Computed values

Q: What does DFT (PBEsol) give for a sheet of AlCrP2S6?
A: The avg. NN distance r_NN is 2.174 Å, the vertical height h between the lowest and highest atoms is 2.888 Å, the a is 5.874 Å and the ⟨d⟩ from the Cr site to its 6 NNs is 2.351 Å.

Q: What does DFT (PBEsol) give for a two-dimensional structure of Sb2S3 (antimony trisulfide) (+1.5% in-plane biaxial strain)?
A: The avg. NN distance r_NN is 2.508 Å, the vertical height h between the lowest and highest atoms is 4.813 Å, the minimum first-shell coordination distance d_min of Sb is 2.431 Å and the longest Sb bond length in the first coordination shell is 2.901 Å.

Q: What does DFT (PBE) give for a two-dimensional structure of BiAsSeTe2?
A: The avg. NN distance r_NN is 2.838 Å, the vertical height h between the lowest and highest atoms is 7.100 Å, the a is 4.153 Å, the lattice constant b is 7.254 Å and the ⟨d⟩ from the As site to its 6 NNs is 2.918 Å.

Q: What does DFT (PBE) give for hexagonal ordered Mg0.625Hg0.375 (space group P6_3/mcm, No. 193) (applied [1-100]–[11-20] shear of +1.5%)?
A: The avg. NN distance r_NN is 2.860 Å, the minimum first-shell coordination distance d_min of Mg is 2.826 Å and the longest Mg bond length in the first coordination shell is 3.746 Å.

Q: What does DFT-LDA give for a two-dimensional structure of HfSe2 (hafnium diselenide) (uniaxially strained in-plane by +0.8%, normal to a shortest lattice vector)?
A: The avg. NN distance r_NN is 2.636 Å, the vertical height h between the lowest and highest atoms is 3.110 Å, the minimum first-shell coordination distance d_min of Se is 2.636 Å, the longest Se bond length in the first coordination shell is 2.642 Å and the lateral strain ε_lat (in-plane) is -0.152 %.

Q: What does DFT (PBEsol) give for rhombohedral Ga2ScYN4 (space group R-3m, No. 166) (keeping the YScIn2N4 lattice)?
A: The avg. NN distance r_NN is 2.311 Å and the ⟨d⟩ from the Ga site to its 6 NNs is 2.293 Å.

Task: estimate the DFT (PBE) result for double perovskite AlSr2SbO6 ([110] axis strained by +2.25%, remaining dimensions unchanged).
Answer: avg. NN distance r_NN 2.119 Å, minimum first-shell coordination distance d_min of O 1.928 Å and longest O bond length in the first coordination shell 2.011 Å

Task: estimate the DFT (PBEsol) result for orthorhombic Hg2Pb2SeSTe2 (space group Pmm2, No. 25) (keeping the Cd2Hg2SeSTe2 lattice).
Answer: avg. NN distance r_NN 2.632 Å and ⟨d⟩ from the Pb site to its 4 NNs 2.856 Å